{"formula": "amorphous-phase Y₂Si₂O₇", "case": "reaction Si-O + NH3 → Si-NH2 + H-O of one molecule with one Si-O bond, one typical bond, r = 1.67 Å, θ(Si–O–Si) = 123°, nearest neighbors of attacked Si: 4 O, of leaving O: 2 Si", "xc": "transition-state theory on r2SCAN+rVV10", "remark": "not checked against measurements; a learned potential made the glass; other bonds change too; may be several orders of magnitude too high; the search is unsure in glasses with a metal; includes the molecule's move from another atom, where it may react more easily; rough, as the saddle's unstable mode wasn't resolved; no tunnelling or back reaction", "lg k at 25 °C (rate constant k in s⁻¹, reactant molecule already beside the bond)": 3.6}
{"formula": "outward diffusion of N on Si-terminated TiSi₂ (C49) (021)", "case": "axes a < c < b, the most weakly bound atom of an adsorbed layer of 9.8 N atoms/nm² (8 per cell), with the others left on the surface, from its most stable site up to 2.37 Å deep to that on the surface", "xc": "BEEF-vdW + harmonic transition-state theory on rescaled rev-vdW-DF2 geometries and vibrations", "remark": "not checked against measurements; the real surface would probably be partly covered by its own adatoms; the layer reconstructs the surface, and other reconstructions may be lower; a whole plane shifted sideways, so it may depend on the slab's size; a lower route may have been missed; the highest saddle may be that of a move along the surface; rough, as the saddle is mainly a motion of other atoms", "log10 of the rate coefficient in 1/s at 200 °C": 5.6, "log10 of the rate coefficient in 1/s at 300 °C": 6.9, "log10 of the rate coefficient in 1/s at 400 °C": 7.8}
{"formula": "P diffusion into the Pd(111) surface", "case": "P areal density 1.7 nm⁻², from the energetically preferred site in the top 2.15 Å to that 2.15–4.3 Å below the surface", "xc": "BEEF-vdW + harmonic transition-state theory on rescaled rev-vdW-DF2 geometries and vibrations", "remark": "not checked against measurements", "log10 of the rate coefficient in 1/s at 200 °C": -17.1, "log10 of the rate coefficient in 1/s at 300 °C": -11.9, "log10 of the rate coefficient in 1/s at 400 °C": -8.2}
{"formula": "N diffusion into the Ti(0001) surface", "case": "N areal density 1.9 nm⁻², from the energetically preferred site in the top 2.15 Å to that 2.15–4.3 Å below the surface", "xc": "r2SCAN+rVV10 + harmonic transition-state theory on rescaled rev-vdW-DF2 geometries and vibrations", "remark": "the same calculation in rev-vdW-DF2 missed its lab check; magnetic, but relaxed without spin", "log10 of the rate coefficient in 1/s at 200 °C": -6.0, "log10 of the rate coefficient in 1/s at 300 °C": -2.6, "log10 of the rate coefficient in 1/s at 400 °C": -0.2}
{"formula": "F in-diffusion at hexagonal MoSi₂(10-11) with Si termination", "case": "most weakly bound atom of a 9.8 atoms/nm² F adlayer (7 per cell), the rest remaining adsorbed, from its most stable subsurface site within 2.15 Å of the surface to its most stable site at a depth of 2.15–4.3 Å", "xc": "RPBE + harmonic transition-state theory on rescaled rev-vdW-DF2 geometries and vibrations", "remark": "not checked against measurements; a whole plane shifted sideways, so it may depend on the slab's size", "log10 of the rate coefficient in 1/s at 200 °C": 2.0, "log10 of the rate coefficient in 1/s at 300 °C": 3.9, "log10 of the rate coefficient in 1/s at 400 °C": 5.3}
{"formula": "phosphorus ingress at the Si/Ti-terminated (210) face of TiSi", "case": "axes b < c < a, 1.0 P atoms/nm², from its most stable site on the surface to that up to 2.15 Å deep", "xc": "rev-vdW-DF2 + harmonic transition-state theory", "remark": "not checked against measurements; a lower route may have been missed; the saddle leads to a state with a displaced host atom", "log10 of the rate coefficient in 1/s at 200 °C": -18.1, "log10 of the rate coefficient in 1/s at 300 °C": -12.8, "log10 of the rate coefficient in 1/s at 400 °C": -9.0}
{"formula": "hydrogenated amorphous silicon carbonitride (SiCN:H) with 21% H (modelled as Si46N32C26H28)", "case": "reaction Si-N + H2 → Si-H + H-N of one molecule with one Si-N bond, at one 1.87 Å bond picked for a low transition state, with the attacked Si bonded to 3 N and 1 C, and the leaving N to 3 Si at angles of 108° and 133° to the bond", "xc": "transition-state theory on r2SCAN+rVV10", "remark": "not checked against measurements; the glass is a bond-switching model; this glass's gap and easiest reactions may be those of defects; no tunnelling or back reaction", "lg k at 400 °C (rate constant k in s⁻¹, reactant molecule already beside the bond)": 11.7, "log10 of the number of reactions per bond per second at 400 °C when equilibrated with the gas at 1 bar": -3.0, "lg k at 900 °C (rate constant k in s⁻¹, reactant molecule already beside the bond)": 12.2, "log10 of the number of reactions per bond per second at 900 °C when equilibrated with the gas at 1 bar": 1.1}
{"formula": "amorphous-phase Al₂SiO₅", "case": "reaction Al-O + H2 → Al-H + H-O of one molecule with one Al-O bond, for one representative 1.76 Å Al–O bond, attacked Al coordinated by 4 O, leaving O by 3 Al, at 114° and 128° to the breaking bond", "xc": "transition-state theory on r2SCAN+rVV10", "remark": "not checked against measurements; a learned potential made the glass; may be several orders of magnitude too high; the search is unsure in glasses with a metal; rough, as the saddle's unstable mode wasn't resolved; the attacked bond doesn't fully break; a higher saddle may lie on the way; no tunnelling or back reaction", "lg k at 25 °C (rate constant k in s⁻¹, reactant molecule already beside the bond)": -31.7, "log10 of the number of reactions per bond per second at 25 °C when equilibrated with the gas at 1 bar": -38.1}
{"formula": "inward hopping of F atoms at the Al-terminated (001) facet of θ-CuAl₂", "case": "F areal density 1.4 nm⁻², from the energetically preferred site in the top 2.15 Å to that 2.15–5 Å below the surface", "xc": "r2SCAN+rVV10 + harmonic transition-state theory on rescaled rev-vdW-DF2 geometries and vibrations", "remark": "not checked against measurements", "log10 of the rate coefficient in 1/s at 200 °C": 7.2, "log10 of the rate coefficient in 1/s at 300 °C": 8.2, "log10 of the rate coefficient in 1/s at 400 °C": 8.9}
{"formula": "amorphous HfAl2O5", "case": "reaction Hf-O + H2 → Hf-H + H-O of one molecule with one Hf-O bond, at one 2.07 Å bond picked for a low product, with the attacked Hf bonded to 7 O, and the leaving O to 2 Al and 1 Hf at angles of 103° and 104° to the bond", "xc": "transition-state theory on r2SCAN+rVV10", "remark": "not checked against measurements; a learned potential made the glass; may be several orders of magnitude too high; the search is unsure in glasses with a metal; rough, as the saddle's unstable mode wasn't resolved; the attacked bond doesn't fully break; a higher saddle may lie on the way; no tunnelling or back reaction", "lg k at 25 °C (rate constant k in s⁻¹, reactant molecule already beside the bond)": -6.0, "log10 of the number of reactions per bond per second at 25 °C when equilibrated with the gas at 1 bar": -22.7}
{"formula": "outward migration of H at the δ-Ni₂Si(100) surface with Ni termination", "case": "axes b < a < c, the most weakly bound atom of an adsorbed layer of 9.6 H atoms/nm² (5 per cell), with the others left on the surface, from its most stable site up to 2.15 Å deep to that on the surface, no tunneling", "xc": "BEEF-vdW + harmonic transition-state theory on rescaled rev-vdW-DF2 geometries and vibrations", "remark": "not checked against measurements", "log10 of the rate coefficient in 1/s at 200 °C": 9.2, "log10 of the rate coefficient in 1/s at 300 °C": 9.9, "log10 of the rate coefficient in 1/s at 400 °C": 10.4}
{"formula": "outward diffusion of F at the Si-terminated PtSi(011) surface", "case": "axes b < a < c, 1.3 F atoms/nm², from its most stable site 2.37 to 4.73 Å deep to that up to 2.37 Å deep", "xc": "RPBE + harmonic transition-state theory on rescaled rev-vdW-DF2 geometries and vibrations", "remark": "not checked against measurements", "log10 of the rate coefficient in 1/s at 200 °C": 0.3, "log10 of the rate coefficient in 1/s at 300 °C": 2.5, "log10 of the rate coefficient in 1/s at 400 °C": 4.0}
{"formula": "F diffusion from a deeper to a shallower site at Al/Rh-terminated RhAl(110)", "case": "the most weakly bound atom of an adsorbed layer of 10.6 F atoms/nm² (8 per cell), with the others left on the surface, from its most stable site 2.15 to 4.3 Å deep to that on the surface", "xc": "BEEF-vdW + harmonic transition-state theory on rescaled rev-vdW-DF2 geometries and vibrations", "remark": "not checked against measurements; the layer reconstructs the surface, and other reconstructions may be lower; metastable, as a structure with a displaced host atom lies over 1 eV lower", "log10 of the rate coefficient in 1/s at 200 °C": 10.1, "log10 of the rate coefficient in 1/s at 300 °C": 10.5, "log10 of the rate coefficient in 1/s at 400 °C": 10.8}
{"formula": "N diffusion into the Sc-terminated ScSi(010) surface", "case": "axes c < a < b, weakest-bound atom of a 10.3 N atoms/nm² adlayer (6 per cell), others kept on the surface, from its most stable surface site to its most stable site within 2.15 Å below the surface", "xc": "BEEF-vdW + harmonic transition-state theory on rescaled rev-vdW-DF2 geometries and vibrations", "remark": "not checked against measurements", "log10 of the rate coefficient in 1/s at 200 °C": -4.2, "log10 of the rate coefficient in 1/s at 300 °C": -1.2, "log10 of the rate coefficient in 1/s at 400 °C": 0.9}
{"formula": "amorphous-phase Ta₂O₅", "case": "reaction Ta-O + HBr → Ta-Br + H-O of one molecule with one Ta-O bond, one bond selected for low TS and product energies, r = 1.9 Å, CN(attacked Ta) = 5 O, CN(leaving O) = 2 Ta, angle at the leaving atom 147°", "xc": "transition-state theory on r2SCAN+rVV10", "remark": "not checked against measurements; a learned potential made the glass; the search is unsure in glasses with a metal; the attacked bond doesn't fully break; no tunnelling or back reaction", "lg k at 400 °C (rate constant k in s⁻¹, reactant molecule already beside the bond)": 11.1, "log10 of the number of reactions per bond per second at 400 °C when equilibrated with the gas at 1 bar": 0.3, "lg k at 900 °C (rate constant k in s⁻¹, reactant molecule already beside the bond)": 11.7, "log10 of the number of reactions per bond per second at 900 °C when equilibrated with the gas at 1 bar": 2.4}
{"formula": "outward diffusion of F at the Al-terminated Al3Ti(110) surface", "case": "1.4 F atoms/nm², from its most stable site 2.15 to 5 Å deep to that up to 2.15 Å deep", "xc": "BEEF-vdW + harmonic transition-state theory on rescaled rev-vdW-DF2 geometries and vibrations", "remark": "not checked against measurements; almost no barrier, so only a formal rate", "log10 of the rate coefficient in 1/s at 200 °C": 12.9, "log10 of the rate coefficient in 1/s at 300 °C": 12.9, "log10 of the rate coefficient in 1/s at 400 °C": 12.9}
{"formula": "C diffusion into the Ru(10-11) surface", "case": "1.5 C/nm², most stable surface site → most stable subsurface site within the top 2.15 Å", "xc": "RPBE + harmonic transition-state theory on rescaled rev-vdW-DF2 geometries and vibrations", "remark": "the same calculation in rev-vdW-DF2 missed its lab check", "log10 of the rate coefficient in 1/s at 200 °C": -4.2, "log10 of the rate coefficient in 1/s at 300 °C": -1.2, "log10 of the rate coefficient in 1/s at 400 °C": 0.9}
{"formula": "amorphous fluorinated silicon oxide (SiOF) with 7 at.% fluorine (simulation cell Si₃₆F₈O₆₈)", "case": "reaction Si-O + H2S → Si-SH + H-O of one molecule with one Si-O bond, one typical bond, r = 1.62 Å, θ(Si–O–Si) = 142°, nearest neighbors of attacked Si: 4 O, of leaving O: 2 Si", "xc": "transition-state theory on r2SCAN+rVV10", "remark": "not checked against measurements; the glass is a bond-switching model; may be several orders of magnitude too high; no tunnelling or back reaction", "lg k at 25 °C (rate constant k in s⁻¹, reactant molecule already beside the bond)": -33.0, "log10 of the number of reactions per bond per second at 25 °C when equilibrated with the gas at 1 bar": -33.1}
{"formula": "nitrogen ingress at the Si/Ti-terminated (0001) face of Ti₅Si₃", "case": "most weakly bound atom of a 4.2 atoms/nm² N adlayer (2 per cell), the rest remaining adsorbed, from its most stable subsurface site within 2.15 Å of the surface to its most stable site at a depth of 2.15–4.3 Å", "xc": "r2SCAN+rVV10 + harmonic transition-state theory on rescaled rev-vdW-DF2 geometries and vibrations", "remark": "not checked against measurements; the slab may have a lower magnetic state", "log10 of the rate coefficient in 1/s at 200 °C": -17.0, "log10 of the rate coefficient in 1/s at 300 °C": -11.8, "log10 of the rate coefficient in 1/s at 400 °C": -8.1}
{"formula": "amorphous Ta3N5", "case": "reaction Ta-N + HBr → Ta-Br + H-N of one molecule with one Ta-N bond, at one 2.12 Å bond picked as typical, with the attacked Ta bonded to 6 N, and the leaving N to 4 Ta at angles of 88°, 99° and 171° to the bond", "xc": "transition-state theory on r2SCAN+rVV10", "remark": "not checked against measurements; a learned potential made the glass; other bonds change too; the search is unsure in glasses with a metal; leaves out any barrier to the bond's final parting; no tunnelling or back reaction", "lg k at 400 °C (rate constant k in s⁻¹, reactant molecule already beside the bond)": 11.4, "log10 of the number of reactions per bond per second at 400 °C when equilibrated with the gas at 1 bar": -26.9, "lg k at 900 °C (rate constant k in s⁻¹, reactant molecule already beside the bond)": 12.2, "log10 of the number of reactions per bond per second at 900 °C when equilibrated with the gas at 1 bar": -13.4}
{"formula": "amorphous SrTiO3", "case": "reaction Sr-O + NH3 → Sr-NH2 + H-O of one molecule with one Sr-O bond, at one 2.61 Å bond picked for a low product, with the attacked Sr bonded to 8 O, and the leaving O to 1 Ti and 3 Sr at angles of 87°, 104° and 159° to the bond", "xc": "transition-state theory on r2SCAN+rVV10", "remark": "not checked against measurements; a learned potential made the glass; other bonds change too; the search is unsure in glasses with a metal; the attacked bond doesn't fully break; no tunnelling or back reaction", "lg k at 400 °C (rate constant k in s⁻¹, reactant molecule already beside the bond)": 12.1, "log10 of the number of reactions per bond per second at 400 °C when equilibrated with the gas at 1 bar": 1.2, "lg k at 900 °C (rate constant k in s⁻¹, reactant molecule already beside the bond)": 12.6, "log10 of the number of reactions per bond per second at 900 °C when equilibrated with the gas at 1 bar": 2.7}
{"formula": "SiOₓ glass (x = 1.75, simulated as Si₄₀O₇₀)", "case": "reaction Si-Si + H2 → Si-H + H-Si of one molecule with one Si-Si bond, one typical site, d(Si–Si) = 2.35 Å, attacked Si bound to 3 O + 1 Si, leaving Si to 3 O + 1 Si, ∠(attacked–leaving–neighbor) = 105°, 112°, 116°", "xc": "transition-state theory on r2SCAN+rVV10", "remark": "not checked against measurements; the glass is a bond-switching model; other bonds change too; may be several orders of magnitude too high; no tunnelling or back reaction", "lg k at 25 °C (rate constant k in s⁻¹, reactant molecule already beside the bond)": -37.9, "log10 of the number of reactions per bond per second at 25 °C when equilibrated with the gas at 1 bar": -40.7}
{"formula": "amorphous SiO2 of low density", "case": "reaction Si-O + HCl → Si-Cl + H-O of one molecule with one Si-O bond, at one 1.62 Å bond picked for a low transition state, with the attacked Si bonded to 4 O, and the leaving O to 2 Si at an angle of 123° to the bond", "xc": "transition-state theory on r2SCAN+rVV10", "remark": "not checked against measurements; the glass is a bond-switching model; may be several orders of magnitude too high; the attacked bond doesn't fully break; no tunnelling or back reaction", "lg k at 25 °C (rate constant k in s⁻¹, reactant molecule already beside the bond)": -3.8, "log10 of the number of reactions per bond per second at 25 °C when equilibrated with the gas at 1 bar": -5.0}